When LaNaPo2 (space group R-3m) is calculated with r2SCAN+rVV10, the lanthanum 5d occupation number per atom is 1.8, the La 5d-band center vs. VBM (occupied states) is -1.86 eV, the lanthanum 4f occupation number per atom is 0.2, the La 4f-band center vs. VBM (occupied states) is -0.80 eV, the polonium 6p occupation number per atom is 4.7 and the Po 6p-band center vs. VBM (occupied states) is -1.44 eV.

When barium lanthanum copper oxide (Ba2LaCu3O6) (space group P4/mmm) is calculated with r2SCAN+U, the barium 5p occupation number per atom is 5.9, the Ba 5p-band center vs. VBM (occupied states) is -11.40 eV, the lanthanum 5d occupation number per atom is 1.2, the La 5d-band center vs. VBM (occupied states) is -3.31 eV, the lanthanum 4f occupation number per atom is 0.3 and the La 4f-band center vs. VBM (occupied states) is -2.08 eV.

When lithium iron chromium oxide (LiFe4CrO8) (space group C2/m) is calculated with r2SCAN+U, the iron 3d occupation number per atom is 5.7, the Fe 3d-band center vs. VBM (occupied states) is -5.91 eV, the chromium 3d occupation number per atom is 4.1, the Cr 3d-band center vs. VBM (occupied states) is -2.22 eV, the oxygen 2p occupation number per atom is 5.2 and the O 2p-band center vs. VBM (occupied states) is -3.38 eV.

When copper selenide (Cu2Se3) (space group Fdd2) is calculated with DFT (r2SCAN), the copper 3d occupation number per atom is 9.6, the occupied Cu 3d band center relative to the Fermi level is -3.08 eV, the selenium 4p occupation number per atom is 4.5 and the occupied Se 4p band center relative to the Fermi level is -3.64 eV.

When K4MnMo4O15 (space group P-3) is calculated with r2SCAN+U, the potassium 3p occupation number per atom is 6.0, the K 3p-band center vs. VBM (occupied states) is -11.87 eV, the manganese 3d occupation number per atom is 5.1, the Mn 3d-band center vs. VBM (occupied states) is -1.88 eV, the molybdenum 4d occupation number per atom is 3.4 and the Mo 4d-band center vs. VBM (occupied states) is -4.54 eV.

We ran r2SCAN+rVV10 on (I2)(AsF6) (space group C2/m) and found that its arsenic 4s occupation number per atom is 0.6, its As 4s-band center vs. VBM (occupied states) is -10.84 eV, its arsenic 4p occupation number per atom is 0.9, its As 4p-band center vs. VBM (occupied states) is -7.10 eV, its iodine 5p occupation number per atom is 4.4 and its I 5p-band center vs. VBM (occupied states) is -2.50 eV.

When Zr3FeGa3Ge2 (space group P-62m) is calculated with DFT (r2SCAN), the gallium 4p occupation number per atom is 2.2, the occupied Ga 4p band center relative to the Fermi level is -4.27 eV, the germanium 4s occupation number per atom is 1.2, the occupied Ge 4s band center relative to the Fermi level is -9.82 eV, the germanium 4p occupation number per atom is 3.0 and the occupied Ge 4p band center relative to the Fermi level is -3.90 eV.

When intermetallic YFeGa5 (space group P4/mmm) is calculated with DFT (r2SCAN), the yttrium 4d occupation number per atom is 2.5, the occupied Y 4d band center relative to the Fermi level is -2.85 eV, the iron 3d occupation number per atom is 6.9, the occupied Fe 3d band center relative to the Fermi level is -2.38 eV, the gallium 4s occupation number per atom is 1.1 and the occupied Ga 4s band center relative to the Fermi level is -6.50 eV.

We ran r2SCAN+U on manganese iron titanium oxide (MnFeTi2O6) (space group P1) and found that its oxygen 2p occupation number per atom is 5.0 and its O 2p-band center vs. VBM (occupied states) is -4.03 eV.

We ran r2SCAN+rVV10 on YPSe2S2 (space group P-1) and found that its yttrium 4d occupation number per atom is 1.7, its phosphorus 3p occupation number per atom is 2.9, its selenium 4p occupation number per atom is 4.4, its Se 4p-band center vs. VBM (occupied states) is -1.89 eV, its sulfur 3p occupation number per atom is 4.6 and its S 3p-band center vs. VBM (occupied states) is -2.67 eV.

When β-YbDS is calculated with DFT (r2SCAN), the oxygen 2p occupation number per atom is 5.1 and the O 2p-band center vs. VBM (occupied states) is -2.63 eV.

We ran DFT (r2SCAN) on lanthanum nickel silver antimonide (La2Ni3AgSb4) (space group P-4m2) and found that its lanthanum 5d occupation number per atom is 2.3, its occupied La 5d band center relative to the Fermi level is -2.85 eV, its lanthanum 4f occupation number per atom is 0.2, its occupied La 4f band center relative to the Fermi level is -1.68 eV, its nickel 3d occupation number per atom is 9.0 and its occupied Ni 3d band center relative to the Fermi level is -1.90 eV.

When lithium magnesium palladium oxide (Li3Mg2PdO6) (space group C2/m) is calculated with DFT (r2SCAN), the palladium 4d occupation number per atom is 7.7, the occupied Pd 4d band center relative to the Fermi level is -4.11 eV, the oxygen 2p occupation number per atom is 5.2 and the occupied O 2p band center relative to the Fermi level is -2.12 eV.

We ran DFT (r2SCAN) on intermetallic Y3Rh2Sn3 (space group P-62m) and found that its yttrium 4d occupation number per atom is 2.1, its occupied Y 4d band center relative to the Fermi level is -2.37 eV, its rhodium 4d occupation number per atom is 8.5, its occupied Rh 4d band center relative to the Fermi level is -2.22 eV, its tin 5s occupation number per atom is 1.4 and its occupied Sn 5s band center relative to the Fermi level is -7.53 eV.

When AgCu2PdCl8 (space group P2/m) is calculated with r2SCAN+U+rVV10, the chlorine 3p occupation number per atom is 5.4 and the Cl 3p-band center vs. VBM (occupied states) is -3.04 eV.

When Ba7TiB6O18 (space group R-3) is calculated with DFT (r2SCAN), the barium 5p occupation number per atom is 5.9, the Ba 5p-band center vs. VBM (occupied states) is -10.45 eV, the titanium 3d occupation number per atom is 2.0, the Ti 3d-band center vs. VBM (occupied states) is -3.82 eV, the boron 2p occupation number per atom is 1.1 and the B 2p-band center vs. VBM (occupied states) is -3.90 eV.

When CaPbSn2Cl8 (space group P-1) is calculated with r2SCAN+rVV10, the lead 6s occupation number per atom is 2.0, the Pb 6s-band center vs. VBM (occupied states) is -6.50 eV, the lead 6p occupation number per atom is 1.2, the tin 5s occupation number per atom is 1.9, the Sn 5s-band center vs. VBM (occupied states) is -4.25 eV and the tin 5p occupation number per atom is 1.3.

When LiSr2InGe2 (space group Pnma) is calculated with DFT (r2SCAN), the indium 5s occupation number per atom is 1.2, the occupied In 5s band center relative to the Fermi level is -6.19 eV, the indium 5p occupation number per atom is 2.2, the occupied In 5p band center relative to the Fermi level is -3.38 eV, the germanium 4s occupation number per atom is 1.6 and the occupied Ge 4s band center relative to the Fermi level is -8.25 eV.

We ran r2SCAN+rVV10 on mercury gold indium sulfide (Hg2AuInS4) (space group I-42m) and found that its indium 5p occupation number per atom is 1.5, its sulfur 3p occupation number per atom is 4.8 and its occupied S 3p band center relative to the Fermi level is -3.46 eV.

When Rh4La2GeSi3 (space group P-4m2) is calculated with DFT (r2SCAN), the lanthanum 5d occupation number per atom is 2.2, the occupied La 5d band center relative to the Fermi level is -2.85 eV, the lanthanum 4f occupation number per atom is 0.2, the occupied La 4f band center relative to the Fermi level is -2.03 eV, the rhodium 4d occupation number per atom is 8.4 and the occupied Rh 4d band center relative to the Fermi level is -3.02 eV.

We ran DFT (r2SCAN) on intermetallic NbVNiRh (space group Pmmm) and found that its niobium 4d occupation number per atom is 4.3, its occupied Nb 4d band center relative to the Fermi level is -2.75 eV, its vanadium 3d occupation number per atom is 3.9, its occupied V 3d band center relative to the Fermi level is -1.85 eV, its nickel 3d occupation number per atom is 8.8 and its occupied Ni 3d band center relative to the Fermi level is -2.15 eV.

When TiSn2V2S6 (space group C2/m) is calculated with DFT (r2SCAN), the titanium 3d occupation number per atom is 2.6, the occupied Ti 3d band center relative to the Fermi level is -3.50 eV, the tin 5s occupation number per atom is 1.7, the occupied Sn 5s band center relative to the Fermi level is -6.41 eV, the tin 5p occupation number per atom is 1.9 and the vanadium 3d occupation number per atom is 3.7.

When rubidium protactinium vanadium oxide (RbPaV2O8) (space group P-3m1) is calculated with DFT (r2SCAN), the rubidium 4p occupation number per atom is 6.0, the Rb 4p-band center vs. VBM (occupied states) is -8.08 eV, the protactinium 6d occupation number per atom is 1.5, the Pa 6d-band center vs. VBM (occupied states) is -2.85 eV, the protactinium 5f occupation number per atom is 1.5 and the Pa 5f-band center vs. VBM (occupied states) is -1.84 eV.

When TeSe2 (space group C2) is calculated with r2SCAN+rVV10, the tellurium 5s occupation number per atom is 1.9, the Te 5s-band center vs. VBM (occupied states) is -11.08 eV, the tellurium 5p occupation number per atom is 3.8, the Te 5p-band center vs. VBM (occupied states) is -3.05 eV, the selenium 4p occupation number per atom is 4.2 and the Se 4p-band center vs. VBM (occupied states) is -3.30 eV.